RaCaPd2O6 in P3m1
functional: r2SCAN+D3(BJ)
lowest zone-centre optic mode frequency (negative when imaginary): -107.4 cm-1
direction-averaged optical dielectric constant: 5.210
mean long-wavelength refractive index: 2.283